Simulation summary

We ran harmonic transition-state theory on rev-vdW-DF2 on *H2O → *OH + *H on CH3*-precovered Ru(0001), 6.9 CH3* nm⁻² (1.02 nm² of surface per periodic cell) (remark: this method missed its lab check on clean surfaces' barriers; any barrier to entering the layer is left out) and found that its decadic logarithm of the reactive sticking coefficient at 300 °C in the absence of blocking by the layer is -3.4.
We ran harmonic transition-state theory on r2SCAN+rVV10//rev-vdW-DF2 on the reaction CH4* → CH3* + H* on Si-terminated NbSi2(10-12) precovered with 15.6 Si per nm² (1.53 nm² cell) (remark: the same calculation in rev-vdW-DF2 missed its lab check on clean surfaces' barriers; the layer has a lower arrangement that the search missed; the layer is metastable; may be too fast, as any rise to the separated fragments isn't counted) and found that its log10 of the probability of reaction per surface impingement from the gas at 300 °C is -16.3.
We ran harmonic transition-state theory on RPBE//rev-vdW-DF2 on *N2O → *NO + *N on N(CH3)2*-precovered Mo(110), 4.5 N(CH3)2* nm⁻² (1.12 nm² of surface per periodic cell) (remark: the layer rearranges into a higher form than its reference, and a lower one may exist; any barrier to entering the layer is left out; no saddle, as the path falls straight to the products) and found that its decadic logarithm of the reactive sticking coefficient at 300 °C in the absence of blocking by the layer is 0.0.
When the reaction SiH3N(CH3)2* → SiH2N(CH3)2* + H* on Co/Si-terminated CoSi(100) precovered with 3.2 Me-amd per nm² (1.56 nm² cell, Me-amd: N,N'-dimethylacetamidinate) is calculated with harmonic transition-state theory on optB88-vdW//rev-vdW-DF2 (remark: the same calculation in rev-vdW-DF2 missed its lab check on clean surfaces' barriers; the layer has a lower arrangement that the search missed; any barrier to entering the layer is left out; may be too fast, as any rise to the separated fragments isn't counted), the decadic logarithm of the reactive sticking coefficient at 300 °C in the absence of blocking by the layer is -2.5.